Calculated properties

| compound | symmetry | method | remark | result |
|---|---|---|---|---|
| In3Cu2Sc | P6/mmm | PBEsol | - | volume per atom 19.4 A^3/atom |
| MgSc2HfO6 | R3 | MACE-MPA-0 (machine-learned potential) | - | volume per atom 11.9 A^3/atom |
| Ba3SrNi4Si4 | I4mm | BEEF-vdW | - | volume per atom 26.4 A^3/atom |
| SnPdMg4 | I422 | revTPSS | doubtful: it includes the strain energy of another functional's geometry | formation energy per atom -0.29 eV per atom |
| VMo2AlN4 | P3m1 | PBEsol | - | volume per atom 11.1 A^3/atom |
| RbIrS2 | P-3m1 | PET-MAD-S 1.6 (machine-learned potential) | - | volume per atom 21.4 A^3/atom |
| In4NP2As | R3m | HSE06 | - | softest optical mode frequency at q = 0 (negative if unstable) 38.96 cm-1 |
| ZnAuLaP2 | P3m1 | PBEsol | - | computed band gap 0.00 eV |